First-principles data

Compound; Symmetry; Method; Density [g/cm³]; Energy above competing phases [meV/atom]; Cohesive energy [eV/atom]
Yb3Ga2As2S2; R-3m; DFT (r2SCAN); 7.30; 31; 4.11